With r²SCAN+rVV10, we obtain for monoclinic C<sub>13</sub>H<sub>19</sub>NO<sub>2</sub> (space group Cc, monoclinic) a formation energy per atom of -0.21 eV atom⁻¹.
Calculations on triclinic C<sub>10</sub>H<sub>22</sub>MnN<sub>4</sub>O<sub>16</sub>P<sub>4</sub> (space group P-1, triclinic) with r²SCAN+U+rVV10 yield a formation energy per atom of -0.94 eV atom⁻¹.
With r²SCAN+rVV10, we obtain for vacancy-ordered double perovskite Rb2TeCl6 (space group Fm-3m) a formation energy per atom of -1.56 eV atom⁻¹. In the lab, it shows a formation enthalpy of -1237 kJ/mol, or -1.425 eV/atom (single crystal, 298 K).
Calculations on rhombohedral Ni<sub>2</sub>ZrSnO<sub>6</sub> (nickel zirconium tin oxide) (space group R3, rhombohedral) with r²SCAN+U yield a formation energy per atom of -2.19 eV atom⁻¹.
Calculations on monoclinic Li<sub>3</sub>Ni<sub>4</sub>O<sub>8</sub> (lithium nickel oxide) (space group C2/m, monoclinic) with r²SCAN+U yield a formation energy per atom of -1.36 eV atom⁻¹.
With r²SCAN, we obtain for tetragonal La<sub>2</sub>MgZn<sub>4</sub>Al<sub>3</sub> intermetallic (space group P-4m2, tetragonal) a formation energy per atom of -0.43 eV atom⁻¹.
Calculations on monoclinic Cl<sub>2</sub>Mg<sub>3</sub>O<sub>6</sub>Te<sub>2</sub> (space group C2/m, monoclinic) with r²SCAN+rVV10 yield a formation energy per atom of -2.00 eV atom⁻¹.
Calculations on rhombohedral O<sub>3</sub>Rb<sub>3</sub>SeV (space group R3c, rhombohedral) with r²SCAN+rVV10 yield a formation energy per atom of -2.15 eV atom⁻¹.
With r²SCAN, we obtain for triclinic AuHO<sub>2</sub> (space group P-1, triclinic) a formation energy per atom of -0.46 eV atom⁻¹.
With r²SCAN, we obtain for Gd3Sc2S7 (space group Cm) a formation energy per atom of -2.31 eV atom⁻¹.
Calculations on tetragonal FrNaTe (francium sodium telluride) (space group P4/nmm, tetragonal) with r²SCAN+rVV10 yield a formation energy per atom of -1.20 eV atom⁻¹.
Calculations on tetragonal Ra<sub>2</sub>PuS<sub>6</sub> (radium plutonium sulfide) (space group P4<sub>2</sub>/nmc, tetragonal) with r²SCAN+rVV10 yield a formation energy per atom of -1.73 eV atom⁻¹.